We ran r²SCAN+rVV10 shifted to the HSE06 gap on HoPSeS3 [P-1] (remark: 4f levels left out) and found that its calculated E_onset − E_g is 0.17 eV, its optical absorption edge at 10 μm⁻¹ (direct transitions only) is 3.63 eV, its 589 nm absorption coefficient due to k-conserving transitions is 0.00 per μm and its ideal PCE at 0.5 μm absorber thickness (direct transitions only) is 8.4 %.

When the lanthanum iridium gallium germanide La2Ir4Ga3Ge [P-4m2] is calculated with DFT-r2SCAN, the Ge 4p electron count per atom (filled states) is 2.6 and the occupied Ge 4p band center relative to the Fermi level is -3.88 eV.

We ran DFT-r2SCAN on the Ba-La-Sn compound BaLaSn [I4/mmm] and found that its bulk modulus K is 30 GPa.

We ran r²SCAN+rVV10 on the Cs-Na-Tl-Bi compound Cs2NaTlBi2 [Ibam] and found that its Bi quadrupolar coupling constant C_Q (absolute value) is 663 MHz and its highest ν_NQR(Bi) is 110 MHz.

When HfZrSi2O8 [I-4m2] is calculated with DFT-r2SCAN, the K/μ is 2.10, the longitudinal speed of sound is 8.10 km/s, the S-wave velocity V_S is 4.37 km/s, the mean sound speed is 4.88 km/s, the Debye temperature θ_D is 656 K and the minimal lattice thermal conductivity (k_min) is 1.9 W/m·K.

When Ba3(VO)2(PO4)4 [P-1] is calculated with DFT-r2SCAN, the energy above the hull (EAH) is 0.0 meV atom⁻¹, the cohesion energy is 5.78 eV atom⁻¹ and the ρ_calc is 4.03 g cm⁻³.

We ran DFT-r2SCAN on MgAg9Ga2 [P4/mmm] and found that its bulk modulus K is 94 GPa.

When orthorhombic perovskite LaYO3 is calculated with r²SCAN shifted to the HSE06 gap, the long-wavelength refractive index is 1.97, the high-frequency dielectric constant is 3.87, the optical constant n at 589 nm is 2.00, the zero-frequency electronic birefringence Δn(0) is 0.050, the double refraction for 589 nm light is 0.053 and the constringence is 44.

When the Fe-Ni-Ir compound Fe4NiIr5 [C2/m] is calculated with DFT-r2SCAN, the minimum iron–iridium bond distance d_min is 2.60 Å and the minimum nickel–iridium bond distance d_min is 2.61 Å.

We ran r²SCAN+U on CuRhTeO6 [C2/c] and found that its Fermi-level DOS including spin-orbit effects is 0.34 per eV per atom.

When the indium ruthenium oxide InRuO4 [P2/c] is calculated with DFT-r2SCAN, the elastic shear modulus is 75.3 GPa, the Young's modulus (Y) is 199 GPa, the Poisson ratio (ν) is 0.32, the ρ_calc is 6.65 g cm⁻³, the bulk modulus −V(∂P/∂V) is 187 GPa and the A^U is 0.44.

We ran DFT-r2SCAN on fluorite-type ZrH2 and found that its reflectivity for light of wavelength 450 nm is 47 %, its reflectivity for light of wavelength 550 nm is 51 %, its reflectivity for light of wavelength 633 nm is 54 % and its reflectivity for light of wavelength 650 nm is 55 %.